First-principles data

We ran ωB97X-D3(BJ) on gaseous Pt(CO)2(thf)⁻ (doublet, in loosely held pieces, anion of: dicarbonyl(tetrahydrofuran)platinum) and found that its shortest Pt-C distance is 1.889 Å.